{"formula": "NbTiC2", "sg": "R-3m", "case": "neutral V_Ti center, 28 atoms/cell", "xc": "DFT-PBEsol", "mean outward relaxation of the nearest neighbours around the defect [Å]": 0.061, "largest displacement of a host atom [Å]": 0.078}
{"formula": "HfO2", "sg": "Pca21", "case": "(100) surface, 7.8 Å film", "xc": "DFT-PBEsol", "calculated bandgap energy [eV]": 4.1, "experiment": "bulk HfO2 (monoclinic, P21/c): band gap = 5.7 eV"}